Simulation summary

[PBEsol on HSE06 geometries] 4H-silicon carbide, S_C–Ti_Si center, 4H, charge state +1, S = 1/2, C(k) and Si(k) sites, approx. Cs symmetry (remark: not fully relaxed): total spin population on the C atoms = 0.17 electrons, total spin population on the S atoms = 0.04 electrons, total spin population on the Si atoms = 0.21 electrons, total spin population on the Ti atoms = 0.57 electrons
[r2SCAN on HSE06 geometries] alpha-quartz SiO2 [P3221], C on Si's site next to interstitial K, charge 0, spin 1/2, about C1 symmetry: total spin population on the C atoms = 0.67 electrons, total spin population on the K atoms = 0.00 electrons, total spin population on the O atoms = 0.30 electrons, total spin population on the Si atoms = 0.03 electrons
[r2SCAN on HSE06 geometries] diamond (carbon), Ge_C–V_C center, spin-1/2 defect with charge +1, near-C_2h configuration: total spin population on the C atoms = 1.01 electrons, total spin population on the Ge atoms = -0.01 electrons
[PBEsol on HSE06 geometries] ZB indium phosphide, C_P–Cd_In center, q = -1, S = 1/2, approximately C_3v symmetry: total spin population on the C atoms = 0.49 electrons, total spin population on the Cd atoms = 0.05 electrons, total spin population on the In atoms = 0.04 electrons, total spin population on the P atoms = 0.42 electrons
[DD-PBE0 on HSE06 geometries] ordered Hf0.5Zr0.5O2 [Pc], C_O–W_Hf center, polar o-phase, (001) planes stacked Hf/Zr/Hf/Zr, q = -1, spin state S = 1/2, O site with a first shell of 1 Hf + 2 Zr at d_avg = 2.11 Å, local symmetry ~C1: total spin population on the C atoms = -0.06 electrons, total spin population on the Hf atoms = 0.01 electrons, total spin population on the O atoms = 0.21 electrons, total spin population on the W atoms = 0.81 electrons, total spin population on the Zr atoms = 0.03 electrons
[r2SCAN on HSE06 geometries] monoclinic ZrO2 [P21/c], C on O's site next to Mg on Zr's site, charge -1, spin 1/2, on the O site with 3 Zr at a mean 2.09 Å, about C1 symmetry (remark: this charge is never the stable one): total spin population on the C atoms = 0.59 electrons, total spin population on the Mg atoms = 0.00 electrons, total spin population on the O atoms = 0.23 electrons, total spin population on the Zr atoms = 0.17 electrons
[HSE06 hybrid DFT] diamond cubic Si [Fd-3m], C on Si's site next to In on Si's site, charge 0, spin 1/2, about Cs symmetry (remark: the cell is far too small for this state): total spin population on the C atoms = 0.01 electrons, total spin population on the In atoms = 0.06 electrons, total spin population on the Si atoms = 0.93 electrons